Simulation summary

DFT-HSE06 predicts that interstitial hydrogen close to the interface of amorphous Al₂O₃ with the (001) face of In₂O₃ in the bixbyite structure (2.3 Å from interface 1 on the bixbyite In₂O₃ side, q = +1: bonded to 1 O, q = -1: bonded to 2 In) (remark: one site in one model; a metastable level; its depth differs with its charge; this method missed its lab check; includes rebonding) has a vertical level above valence band of bixbyite In2O3 (charge 0 to -1) of 3.34 eV, an E_relax after vertical transition (0 → -1) of 1.77 eV and a 1D configuration coordinate offset ΔQ, charge states 0/-1 of 13.7 amu^½ Å.